Simulation summary

DFT (PBEsol) predicts that the point defect O_N (site 4 of 6) in scandium gallium aluminum nitride (ScGa2Al3N6) (P3m1, no. 156) (1 in 18) has a total spin moment ms of the cell of 0.920 μB and a maximum site-projected spin moment of 0.090 μB.